Relaxed structures from a DFT study of these cases:
- a C vacancy with 2 N in place of 2 Si beside it near the interface of SiO2 on the polar faces of 4H-SiC
- a C vacancy near the interface of SiO2 on the polar faces of 4H-SiC

They can include metastable forms and reference structures, such as a clean host or a free molecule. Learned potentials proposed many of the starting structures, and made any amorphous part.

A periodic cell (C90H8N2O63Si118, charge +4), relaxed in r2SCAN:
281
Lattice="11.0972 0 0 -0.4268 11.089 0 -0.8096 0.6209 25.9901" pbc="T T T"
C 4.049 4.628 0.511
C 3.159 7.622 0.63
C 7.948 1.036 0.749
C 4.921 1.628 0.658
C 0.961 5.297 0.734
C 6.145 6.858 0.711
C 8.263 9.025 0.709
C 10.838 0.111 0.769
C 1.875 2.378 0.773
C 10 3.044 0.795
C 7.02 3.885 0.793
C 9.173 6.063 0.825
C 0.172 8.286 0.817
C 5.293 9.811 0.796
C 2.306 10.557 0.767
Si 3.617 2.894 1.227
Si 2.745 5.85 1.16
Si 6.582 2.169 1.347
Si 5.724 5.126 1.289
Si 7.84 7.318 1.347
Si 4.864 8.079 1.328
Si 1.887 8.815 1.337
Si 7.022 10.317 1.266
Si 1.446 0.656 1.374
Si 0.591 3.574 1.38
Si 8.727 4.311 1.388
Si -0.235 6.581 1.436
Si 9.969 9.498 1.371
Si 4.022 11.039 1.359
Si 9.623 1.36 1.497
C 2.743 5.841 3.142
C 3.611 2.894 3.181
C 5.718 5.107 3.214
C 7.864 7.315 3.25
C 4.867 8.068 3.236
C 1.896 8.802 3.246
C 7.021 10.307 3.211
C 1.458 0.663 3.273
C 6.584 2.147 3.256
C 0.607 3.603 3.28
C 8.724 4.35 3.281
C -0.23 6.565 3.305
C 9.988 9.518 3.272
C 4.026 11.032 3.26
C 9.59 1.382 3.352
Si 3.173 1.175 3.847
Si 5.302 3.383 3.84
Si 2.329 4.124 3.811
Si 4.441 6.337 3.824
Si 1.489 7.069 3.846
Si 6.581 8.568 3.833
Si 6.162 0.427 3.858
Si 0.201 1.887 3.921
Si 8.287 2.627 3.892
Si 10.432 4.838 3.891
Si 7.428 5.589 3.85
Si 9.572 7.799 3.881
Si 3.596 9.304 3.861
Si 0.608 10.021 3.873
Si 8.712 10.744 3.899
C 2.331 4.126 5.745
C 6.161 0.42 5.79
C 3.175 1.172 5.779
C 0.194 1.884 5.822
C 8.286 2.625 5.807
C 5.309 3.378 5.777
C 10.428 4.841 5.796
C 7.435 5.59 5.768
C 4.452 6.341 5.767
C 1.486 7.072 5.764
C 9.576 7.801 5.782
C 6.579 8.564 5.761
C 3.6 9.308 5.789
C 0.612 10.022 5.791
C 8.706 10.746 5.809
Si 1.479 0.651 6.403
Si 9.571 1.384 6.39
Si 6.577 2.137 6.389
Si 3.599 2.896 6.362
Si 0.631 3.621 6.374
Si 8.713 4.356 6.377
Si 5.733 5.106 6.367
Si 2.751 5.843 6.374
Si -0.224 6.575 6.364
Si 7.86 7.324 6.354
Si 4.877 8.072 6.371
Si 1.897 8.796 6.386
Si 10 9.522 6.392
Si 6.997 10.272 6.4
Si 4.027 11.036 6.374
C 1.495 0.646 8.335
C 9.571 1.376 8.285
C 3.592 2.907 8.286
C 0.635 3.62 8.272
C 8.717 4.348 8.312
C 5.737 5.104 8.307
C 2.75 5.844 8.292
C -0.217 6.578 8.261
C 7.855 7.328 8.251
C 4.875 8.08 8.319
C 1.906 8.799 8.311
C 10 9.526 8.296
C 4.033 11.052 8.34
C 6.578 2.114 8.375
C 6.984 10.275 8.359
Si 10.041 3.09 8.848
Si 9.161 6.12 8.826
Si 4.838 1.7 8.931
Si 1.897 2.394 8.912
Si 6.994 3.841 8.859
Si 4.019 4.624 8.909
Si 1.045 5.34 8.907
Si 6.167 6.843 8.89
Si 3.171 7.556 8.917
Si 0.19 8.298 8.897
Si 8.291 9.031 8.901
Si 5.264 9.807 8.909
Si 2.366 10.504 8.937
Si -0.657 11.247 8.906
Si 7.896 0.891 8.958
C 10.049 3.052 10.72
C 9.155 6.122 10.684
N 8.034 0.764 10.755
C 1.932 2.383 10.818
C 4.036 4.614 10.82
C 1.045 5.327 10.831
C 6.162 6.86 10.8
C 3.191 7.557 10.84
C 0.192 8.305 10.801
C 8.248 9.034 10.802
C -0.614 11.247 10.803
C 6.949 3.726 10.869
N 5.136 9.874 10.923
C 2.572 10.515 10.904
Si 8.831 4.362 11.133
Si 1.526 0.657 11.424
Si 9.604 1.377 11.435
Si 3.636 2.878 11.422
Si 5.694 5.157 11.445
Si -0.249 6.558 11.418
Si 7.884 7.299 11.415
Si 10.004 9.543 11.409
Si 7.048 10.322 11.424
Si 0.621 3.6 11.471
Si 2.746 5.824 11.478
Si 4.861 8.038 11.502
Si 1.896 8.748 11.461
C 3.879 10.61 11.61
C 6.694 2.774 11.795
C 8.765 4.384 12.846
C 6.605 2.282 13.069
C 4.018 10.965 13.055
C 1.463 0.66 13.244
C 5.807 5.124 13.283
C -0.286 6.549 13.316
C 7.896 7.287 13.297
C 1.861 8.789 13.311
C 9.999 9.566 13.267
C 7.018 10.319 13.269
C 9.573 1.456 13.415
C 3.609 2.881 13.415
C 0.569 3.624 13.402
C 2.785 5.857 13.38
C 4.919 8.075 13.406
Si 6.142 0.447 13.761
Si 7.646 5.47 13.834
Si 3.148 1.104 13.876
Si 8.458 2.937 13.896
Si 5.298 3.483 13.948
Si 10.229 4.823 13.888
Si 1.408 7.061 13.941
Si 9.591 7.832 13.874
Si 0.59 10.044 13.908
Si 8.732 10.793 13.941
Si 0.253 1.877 14.007
Si 4.543 6.315 13.966
Si 6.666 8.546 13.973
Si 2.241 4.184 14.054
Si 3.522 9.144 14.051
C 8.735 4.437 15.178
O 5.987 0.669 15.349
H 1.24 7.155 15.382
O 3.033 0.852 15.49
O 5.564 3.629 15.547
O 9.528 7.967 15.489
O 0.628 10.21 15.536
O 0.554 1.694 15.613
O 1.985 4.457 15.649
O 4.831 6.173 15.564
O 6.99 8.607 15.579
O 3.335 8.939 15.646
O 8.703 10.546 15.551
Si 1.567 0.531 16.215
Si 8.492 9.041 16.159
H 8.701 4.421 16.265
Si 5.215 4.908 16.534
Si 6.219 0.789 16.998
O 2.456 6.723 17.04
Si 2.403 5.108 17.103
Si 3.065 8.224 17.137
O 7.543 1.697 17.187
O 3.887 4.524 17.348
O 6.301 5.283 17.639
O 5.996 10.375 17.578
O 4.935 1.527 17.655
O 8.803 9 17.703
O 4.527 8.151 17.775
O 1.276 11.509 17.807
O 10.026 1.514 17.949
O 2.044 9.085 18.027
O 1.508 4.575 18.321
Si 8.592 2.122 18.367
H -0.325 1.785 18.497
O 8.693 3.752 18.461
Si 5.599 9.095 18.529
O 8.955 6.471 18.622
Si 8.418 7.979 18.912
O 6.804 8.098 18.921
Si 1.484 10.313 18.942
Si 4.581 2.234 19.096
O 3.012 2.608 19.214
Si 5.914 5.056 19.259
O 5.508 3.503 19.37
Si 8.725 5.067 19.429
Si 1.901 3.688 19.649
O 0.057 10.055 19.633
O 8.049 1.454 19.742
H 4.855 5.958 19.698
O 4.951 9.646 19.874
O 0.533 2.945 20.133
O 7.267 5.25 20.113
O 2.544 10.63 20.13
O 4.975 1.177 20.229
O 9.071 8.551 20.251
O 9.85 4.845 20.554
Si 4.096 10.777 20.627
Si 10.081 9.688 20.803
O 2.429 4.632 20.869
Si 8.614 1.156 21.238
Si -0.515 3.572 21.248
O 9.201 10.974 21.239
O 9.504 2.457 21.651
O 1.043 6.684 21.751
O -0.232 9.028 22.055
O 7.33 0.934 22.208
Si 1.638 5.232 22.169
O 4.533 10.657 22.175
O 0.404 4.181 22.451
Si 0.19 7.638 22.749
Si 5.61 11.506 23.062
O 9.964 6.796 23.207
O 2.513 5.478 23.51
O 5.189 1.533 23.833
O 1.139 7.922 24.04
O 8.818 4.466 24.115
O 4.131 3.694 24.243
O 9.74 2.03 24.309
O 5.067 5.987 24.322
O 3.933 8.189 24.276
O 6.679 8.229 24.296
O 2.388 10.127 24.345
O 8.7 10.368 24.341
O 6.146 10.635 24.302
O -0.014 11.235 24.341
O 2.595 1.601 24.387
Si 9.584 5.881 24.475
Si 3.671 5.166 24.601
Si 4.064 2.196 24.75
Si 5.312 7.509 24.82
Si 2.435 8.566 24.757
Si 7.307 9.661 24.832
Si 1.487 11.323 24.903
Si 9.617 11.626 24.88
Si 8.781 3.12 25.044
O 7.428 2.136 25.344
O -0.1 5.654 25.298
O 8.556 6.773 25.373
H 0.985 3.012 25.667
H 6.239 4.493 25.686
H -0.656 8.857 25.71
H 4.452 10.443 25.692

A periodic cell (C90H8N2O63Si118, charge +2, net moment 2 μB), relaxed in r2SCAN:
281
Lattice="11.0972 0 0 -0.4268 11.089 0 -0.8096 0.6209 25.9901" pbc="T T T"
C 4.041 4.632 0.513
C 3.15 7.626 0.633
C 4.915 1.63 0.661
C 0.953 5.301 0.738
C 6.136 6.862 0.715
C 8.254 9.029 0.713
C 10.83 0.115 0.773
C 7.94 1.041 0.753
C 1.867 2.382 0.775
C 9.992 3.049 0.797
C 7.012 3.889 0.795
C 9.165 6.066 0.827
C 0.164 8.29 0.819
C 5.285 9.815 0.799
C 2.299 10.561 0.771
Si 3.609 2.896 1.239
Si 2.736 5.854 1.172
Si 5.716 5.129 1.301
Si 4.856 8.084 1.34
Si 1.878 8.819 1.348
Si 7.013 10.321 1.28
Si 1.439 0.661 1.386
Si 6.575 2.173 1.36
Si 0.584 3.578 1.389
Si 8.718 4.315 1.398
Si -0.244 6.584 1.443
Si 7.832 7.321 1.357
Si 9.962 9.502 1.382
Si 4.015 11.042 1.371
Si 9.613 1.365 1.506
C 2.735 5.845 3.14
C 3.603 2.898 3.181
C 5.709 5.11 3.215
C 4.858 8.073 3.238
C 1.889 8.807 3.247
C 7.012 10.312 3.214
C 1.45 0.667 3.275
C 6.575 2.15 3.258
C 0.597 3.607 3.278
C 8.714 4.353 3.281
C -0.24 6.569 3.304
C 7.855 7.318 3.25
C 9.979 9.522 3.274
C 4.018 11.036 3.261
C 9.58 1.387 3.353
Si 2.319 4.128 3.82
Si 4.432 6.341 3.836
Si 6.572 8.572 3.846
Si 6.152 0.431 3.876
Si 3.166 1.178 3.862
Si 0.192 1.892 3.931
Si 8.275 2.631 3.908
Si 5.294 3.386 3.855
Si 10.422 4.841 3.901
Si 7.42 5.592 3.862
Si 1.479 7.074 3.856
Si 9.563 7.803 3.891
Si 3.588 9.31 3.877
Si 0.6 10.025 3.885
Si 8.704 10.748 3.911
C 2.319 4.132 5.738
C 6.151 0.422 5.792
C 3.167 1.175 5.779
C 0.184 1.889 5.819
C 8.271 2.627 5.81
C 5.3 3.38 5.775
C 10.415 4.845 5.794
C 7.426 5.594 5.767
C 4.443 6.346 5.763
C 1.476 7.078 5.762
C 9.567 7.805 5.782
C 6.572 8.567 5.763
C 3.592 9.315 5.793
C 0.603 10.027 5.79
C 8.698 10.75 5.809
Si 1.471 0.658 6.415
Si 9.56 1.39 6.402
Si 6.561 2.135 6.423
Si 3.589 2.902 6.376
Si 0.619 3.627 6.382
Si 8.699 4.357 6.398
Si 5.723 5.108 6.38
Si 2.742 5.848 6.381
Si -0.234 6.577 6.375
Si 7.851 7.325 6.366
Si 4.869 8.077 6.387
Si 1.889 8.803 6.402
Si 9.993 9.526 6.403
Si 6.988 10.276 6.417
Si 4.02 11.044 6.412
C 1.485 0.653 8.323
C 9.56 1.381 8.286
C 3.575 2.919 8.266
C 0.62 3.627 8.267
C 8.696 4.348 8.31
C 5.727 5.107 8.291
C 2.74 5.853 8.285
C -0.227 6.58 8.259
C 7.851 7.329 8.251
C 4.871 8.086 8.317
C 1.898 8.806 8.31
C 9.995 9.529 8.295
C 6.555 2.11 8.37
C 6.978 10.277 8.356
C 4.026 11.061 8.357
Si 9.152 6.114 8.839
Si 1.887 2.402 8.91
Si 10.025 3.099 8.859
Si 6.965 3.828 8.908
Si 4.013 4.631 8.903
Si 1.038 5.344 8.911
Si 6.161 6.838 8.896
Si 3.166 7.564 8.925
Si 0.186 8.298 8.907
Si 8.285 9.034 8.908
Si 5.259 9.814 8.938
Si -0.662 11.253 8.912
Si 7.878 0.9 8.965
Si 4.802 1.727 9.018
Si 2.357 10.517 8.964
C 10.044 3.06 10.722
C 9.161 6.119 10.689
N 8.036 0.759 10.753
C 1.932 2.388 10.809
C 6.982 3.746 10.849
C 4.051 4.613 10.806
C 1.051 5.329 10.825
C 6.17 6.85 10.795
C 3.198 7.557 10.835
C 0.191 8.293 10.8
C 8.255 9.034 10.801
C -0.61 11.248 10.799
N 5.188 9.832 10.907
C 2.532 10.485 10.893
Si 8.788 4.357 11.142
Si 3.689 2.841 11.344
Si 1.549 0.652 11.407
Si 9.607 1.381 11.436
Si 5.73 5.132 11.428
Si -0.248 6.555 11.414
Si 7.889 7.294 11.41
Si 1.902 8.77 11.449
Si 10.014 9.539 11.403
Si 7.042 10.314 11.42
Si 0.625 3.598 11.462
Si 2.764 5.821 11.465
Si 4.875 8.044 11.494
C 3.902 10.606 11.612
C 6.61 2.697 11.741
C 8.784 4.38 12.856
C 6.663 2.292 13.104
C 4.028 10.921 13.123
C 1.485 0.657 13.235
C 5.824 5.117 13.277
C -0.271 6.542 13.313
C 7.908 7.287 13.294
C 1.875 8.778 13.309
C 10.012 9.563 13.263
C 7.022 10.321 13.266
C 9.591 1.456 13.405
C 3.638 2.867 13.377
C 0.588 3.62 13.396
C 2.801 5.848 13.365
C 4.93 8.066 13.397
Si 6.143 0.475 13.755
Si 7.663 5.463 13.83
Si 3.183 1.096 13.858
Si 8.424 2.923 13.892
Si 5.332 3.457 13.915
Si 10.239 4.811 13.884
Si 4.559 6.31 13.943
Si 1.429 7.058 13.922
Si 9.607 7.826 13.861
Si 0.615 10.037 13.889
Si 8.74 10.797 13.923
Si 0.264 1.871 13.985
Si 2.277 4.165 14.016
Si 6.67 8.548 13.957
Si 3.551 9.191 14.026
C 8.75 4.429 15.18
O 6.017 0.659 15.365
H 1.26 7.122 15.366
O 3.042 0.886 15.488
O 5.551 3.612 15.534
O 9.54 7.966 15.482
O 0.652 10.209 15.526
O 8.714 10.548 15.54
O 0.548 1.688 15.604
O 2.046 4.429 15.631
O 4.828 6.164 15.556
O 6.996 8.608 15.574
O 3.349 8.929 15.636
Si 8.499 9.042 16.132
Si 1.58 0.538 16.186
H 8.723 4.439 16.266
Si 5.225 4.894 16.504
Si 6.227 0.787 16.99
O 2.467 6.712 17.047
Si 2.431 5.096 17.075
Si 3.074 8.219 17.103
O 7.545 1.699 17.212
O 3.915 4.529 17.369
O 6.319 5.258 17.618
O 6 10.383 17.604
O 4.944 1.529 17.658
O 8.804 9 17.685
O 4.525 8.15 17.782
O 1.284 11.508 17.79
O 10.028 1.489 17.973
O 2.052 9.072 18.017
O 1.525 4.562 18.296
Si 8.601 2.118 18.373
H -0.306 1.788 18.48
O 8.721 3.745 18.478
Si 5.601 9.089 18.525
O 8.969 6.472 18.623
Si 8.424 7.983 18.889
O 6.81 8.092 18.919
Si 1.497 10.31 18.912
Si 4.592 2.233 19.091
O 3.022 2.603 19.232
Si 5.918 5.052 19.228
O 5.513 3.503 19.39
Si 8.73 5.07 19.427
Si 1.91 3.695 19.631
O 0.077 10.057 19.631
H 4.867 5.963 19.668
O 8.051 1.462 19.757
O 4.968 9.629 19.889
O 0.538 2.96 20.125
O 7.266 5.252 20.097
O 2.558 10.627 20.108
O 4.989 1.172 20.224
O 9.08 8.556 20.232
O 9.843 4.852 20.569
Si 4.107 10.772 20.614
Si 10.091 9.689 20.786
O 2.429 4.644 20.858
Si 8.623 1.156 21.242
Si -0.509 3.577 21.242
O 9.208 10.971 21.237
O 9.522 2.453 21.656
O 1.04 6.686 21.752
O -0.236 9.025 22.049
O 7.34 0.937 22.218
Si 1.642 5.235 22.163
O 4.534 10.664 22.171
O 0.412 4.18 22.448
Si 0.186 7.638 22.749
Si 5.608 11.512 23.06
O 9.959 6.797 23.208
O 2.515 5.48 23.504
O 5.183 1.54 23.829
O 1.135 7.924 24.038
O 8.817 4.466 24.114
O 4.124 3.697 24.245
O 9.733 2.033 24.314
O 5.06 5.993 24.323
O 3.924 8.192 24.28
O 6.668 8.237 24.3
O 2.375 10.129 24.347
O 8.691 10.374 24.345
O 6.138 10.64 24.301
O -0.021 11.242 24.345
O 2.594 1.6 24.388
Si 9.578 5.884 24.48
Si 3.665 5.169 24.609
Si 4.061 2.198 24.758
Si 5.303 7.514 24.831
Si 2.426 8.569 24.767
Si 7.298 9.668 24.842
Si 1.479 11.327 24.913
Si 9.61 11.63 24.891
Si 8.774 3.124 25.052
O 7.42 2.141 25.344
O -0.106 5.664 25.298
O 8.543 6.772 25.371
H 0.977 3.014 25.669
H 6.231 4.495 25.69
H -0.665 8.863 25.713
H 4.445 10.447 25.695

A periodic cell (C90H8N2O63Si118, charge +3, net moment 1 μB), relaxed in r2SCAN:
281
Lattice="11.0972 0 0 -0.4268 11.089 0 -0.8096 0.6209 25.9901" pbc="T T T"
C 4.042 4.604 0.517
C 3.151 7.595 0.633
C 7.94 1.014 0.747
C 4.913 1.604 0.658
C 0.954 5.274 0.736
C 6.136 6.832 0.713
C 8.252 9.002 0.706
C 10.829 0.087 0.766
C 1.868 2.354 0.773
C 9.994 3.022 0.794
C 7.011 3.859 0.796
C 9.164 6.038 0.824
C 0.161 8.26 0.812
C 5.284 9.786 0.793
C 2.297 10.531 0.766
Si 3.609 2.869 1.234
Si 2.737 5.824 1.169
Si 5.716 5.1 1.3
Si 7.831 7.293 1.35
Si 4.856 8.053 1.333
Si 1.875 8.788 1.338
Si 7.012 10.294 1.269
Si 1.438 0.632 1.375
Si 6.573 2.144 1.355
Si 0.585 3.551 1.384
Si 8.718 4.286 1.393
Si -0.245 6.555 1.438
Si 9.959 9.473 1.369
Si 4.012 11.013 1.361
Si 9.613 1.338 1.496
C 2.735 5.81 3.146
C 3.602 2.866 3.183
C 5.708 5.077 3.219
C 7.853 7.287 3.247
C 4.857 8.039 3.232
C 1.883 8.771 3.241
C 7.008 10.283 3.208
C 1.446 0.638 3.27
C 9.576 1.36 3.347
C 6.57 2.118 3.259
C 0.599 3.579 3.28
C 8.711 4.322 3.281
C -0.243 6.537 3.303
C 9.975 9.492 3.265
C 4.012 11.003 3.257
Si 2.324 4.092 3.826
Si 4.433 6.309 3.833
Si 1.477 7.036 3.847
Si 6.57 8.542 3.836
Si 6.144 0.398 3.869
Si 3.161 1.148 3.851
Si 0.187 1.864 3.918
Si 8.269 2.6 3.901
Si 5.291 3.354 3.856
Si 10.419 4.809 3.896
Si 7.417 5.562 3.859
Si 9.559 7.772 3.881
Si 3.584 9.272 3.858
Si 0.594 9.993 3.867
Si 8.701 10.721 3.896
C 6.134 0.385 5.797
C 3.158 1.139 5.777
C 0.175 1.864 5.811
C 8.26 2.596 5.81
C 5.297 3.344 5.789
C 2.33 4.086 5.764
C 10.412 4.809 5.795
C 7.421 5.563 5.771
C 4.444 6.312 5.767
C 1.473 7.031 5.761
C 9.562 7.773 5.776
C 6.57 8.539 5.754
C 3.581 9.266 5.773
C 0.595 9.994 5.779
C 8.695 10.727 5.793
Si 1.455 0.63 6.382
Si 9.552 1.364 6.387
Si 6.555 2.098 6.421
Si 3.6 2.85 6.401
Si 0.619 3.596 6.38
Si 8.692 4.326 6.394
Si 5.721 5.076 6.386
Si 2.75 5.809 6.386
Si -0.242 6.541 6.364
Si 7.845 7.298 6.359
Si 4.871 8.045 6.378
Si 1.878 8.76 6.365
Si 9.98 9.498 6.383
Si 6.99 10.248 6.404
Si 3.992 10.984 6.38
C 7.842 7.306 8.249
C 1.442 0.64 8.309
C 9.552 1.372 8.273
C 3.614 2.828 8.349
C 0.63 3.6 8.272
C 8.687 4.317 8.313
C 5.725 5.073 8.31
C 2.755 5.806 8.301
C -0.239 6.541 8.251
C 4.876 8.062 8.306
C 1.868 8.744 8.287
C 9.978 9.507 8.279
C 6.984 10.263 8.321
C 3.96 10.966 8.329
C 6.543 2.06 8.392
Si 9.138 6.091 8.834
Si 1.89 2.376 8.915
Si 10.025 3.083 8.856
Si 6.959 3.797 8.915
Si 4.026 4.57 8.934
Si 1.042 5.323 8.906
Si 6.153 6.82 8.899
Si 3.182 7.537 8.906
Si 0.15 8.26 8.879
Si 8.268 9.018 8.898
Si 5.273 9.803 8.946
Si 2.247 10.46 8.879
Si 10.394 11.234 8.888
Si 7.888 0.874 8.961
Si 4.835 1.542 8.985
C 10.052 3.073 10.723
C 9.159 6.131 10.686
N 8.053 0.796 10.752
C 1.926 2.363 10.819
C 4.059 4.535 10.848
C 1.06 5.331 10.824
C 6.15 6.873 10.802
C 3.2 7.598 10.812
C 0.163 8.292 10.771
C 8.257 9.04 10.798
C -0.679 11.249 10.778
N 4.605 1.275 10.902
C 7.002 3.766 10.867
C 5.215 10.024 10.904
Si 8.806 4.377 11.15
Si 1.415 0.661 11.369
Si 9.583 1.411 11.437
Si -0.251 6.558 11.409
Si 7.881 7.31 11.41
Si 1.855 8.798 11.355
Si 9.986 9.534 11.395
Si 7.066 10.35 11.423
Si 3.602 2.815 11.538
Si 0.613 3.613 11.467
Si 5.726 5.153 11.45
Si 2.769 5.833 11.469
Si 4.885 8.153 11.491
C 4.404 11.187 11.567
C 6.655 2.79 11.814
C 8.81 4.418 12.866
C 4.116 11.091 13.101
C 1.533 0.668 13.191
C 6.701 2.36 13.162
C 1.922 8.881 13.212
C 5.837 5.163 13.295
C -0.242 6.586 13.304
C 7.925 7.323 13.297
C 10.035 9.589 13.253
C 7.072 10.376 13.29
C 9.621 1.488 13.404
C 0.606 3.657 13.394
C 2.819 5.904 13.364
C 4.957 8.12 13.397
C 3.62 2.937 13.461
Si 6.235 0.551 13.817
Si 7.686 5.504 13.842
Si 3.214 1.155 13.881
Si 8.472 2.969 13.924
Si 10.264 4.858 13.893
Si 1.463 7.14 13.866
Si 9.625 7.858 13.864
Si 0.634 10.07 13.866
Si 8.778 10.828 13.94
Si 0.287 1.905 13.962
Si 5.347 3.52 13.966
Si 4.581 6.375 13.952
Si 6.7 8.6 13.966
Si 3.604 9.28 13.95
Si 2.265 4.24 14.054
C 8.79 4.481 15.196
H 1.306 7.315 15.303
O 6.056 0.725 15.406
O 3.059 0.874 15.487
O 9.564 7.994 15.484
O 0.668 10.225 15.499
O 0.587 1.703 15.567
O 5.569 3.679 15.575
O 1.996 4.524 15.648
O 4.851 6.23 15.559
O 7.027 8.654 15.58
O 3.359 9.041 15.561
O 8.773 10.58 15.556
Si 8.532 9.075 16.146
Si 1.589 0.545 16.186
H 8.77 4.496 16.282
Si 5.23 4.972 16.533
Si 6.263 0.854 17.035
O 2.478 6.813 16.984
Si 3.1 8.317 17.042
Si 2.42 5.2 17.084
O 7.573 1.777 17.226
O 3.899 4.614 17.36
O 6.059 10.449 17.624
O 4.962 1.579 17.679
O 6.314 5.331 17.652
O 4.559 8.239 17.698
O 8.826 9.026 17.698
O 1.688 0.457 17.786
O 10.06 1.572 17.965
O 2.09 9.155 17.978
O 1.53 4.679 18.319
Si 8.629 2.175 18.395
H -0.282 1.852 18.494
O 8.725 3.8 18.514
Si 5.614 9.147 18.511
O 8.966 6.513 18.65
Si 8.421 8.023 18.908
O 6.807 8.139 18.92
Si 1.496 10.348 18.912
Si 4.581 2.291 19.104
O 3.008 2.665 19.192
Si 5.913 5.113 19.264
O 5.496 3.564 19.401
Si 8.728 5.12 19.468
Si 1.91 3.761 19.627
O 0.081 10.055 19.623
H 4.861 6.026 19.699
O 8.08 1.483 19.76
O 4.934 9.679 19.852
O 0.533 3.028 20.107
O 7.261 5.302 20.132
O 2.542 10.677 20.112
O 4.961 1.229 20.243
O 9.061 8.602 20.253
O 9.838 4.904 20.611
Si 4.095 10.816 20.611
Si -0.996 9.712 20.798
O 2.45 4.67 20.87
Si 8.644 1.182 21.252
Si -0.504 3.617 21.252
O 9.246 11.011 21.251
O 9.531 2.488 21.659
O 1.045 6.699 21.755
O -0.232 9.031 22.054
O 7.356 0.948 22.219
Si 1.655 5.255 22.173
O 4.546 10.679 22.157
O 0.43 4.195 22.457
Si 0.179 7.64 22.752
Si 5.622 11.514 23.056
O 9.957 6.79 23.209
O 2.523 5.502 23.516
O 5.198 1.534 23.837
O 1.12 7.915 24.05
O 8.825 4.444 24.11
O 4.093 3.674 24.235
O 9.735 2.006 24.307
O 5.072 5.957 24.331
O 3.923 8.153 24.278
O 6.666 8.211 24.296
O 2.389 10.101 24.348
O 8.694 10.344 24.34
O 6.144 10.62 24.286
O -0.018 11.21 24.341
O 2.596 1.567 24.382
Si 9.581 5.865 24.474
Si 3.667 5.151 24.611
Si 4.057 2.176 24.752
Si 5.306 7.483 24.827
Si 2.428 8.54 24.764
Si 7.297 9.643 24.831
Si 1.482 11.295 24.905
Si 9.612 11.602 24.881
Si 8.779 3.1 25.044
O 7.424 2.117 25.342
O -0.104 5.64 25.296
O 8.542 6.745 25.37
H 0.979 2.989 25.666
H 6.229 4.466 25.691
H -0.667 8.828 25.707
H 4.443 10.418 25.689
